Calculated properties

[the mean of r2SCAN and BEEF-vdW] oxygen on a monolayer of Ir on Pt on Ir(111): O adatom adsorption energy (1/4 ML) = -1.95 eV, adsorption energy of oxygen on increasing the coverage from 1/4 to 1/2 ML = -1.49 eV, differential Ead of O (θ from 1/2 to 1 ML) = -0.391 eV, adsorbate-induced work function change at 1/4 ML = 0.19 eV, wavenumber of the perpendicular mode of adsorbed O at 1/4 ML = 509 cm-1, energy to exchange the top two layers with adsorbed oxygen = 0.071 eV per atom